Simulation summary

β-Si₃N₄(0001) with 6.0 × 10¹⁴ NH₂/cm² and 6.0 × 10¹⁴ NH/cm², etch step (*N)2(*NH)GeF + HCl(g) → (*N)2GeClF···*NH2 (HCl adding across the Ge-N back bond (to *NH); Ge in place of the reacting Si atom), simulation box with 1.50 nm² in-plane area
functional: RPBE//r²SCAN+rVV10
remark: r2SCAN+rVV10 missed its lab check on barriers; a higher saddle may lie on the way; a proton is already shared or passed in the adsorbed state
activation barrier (from the adsorbed state): 1.29 eV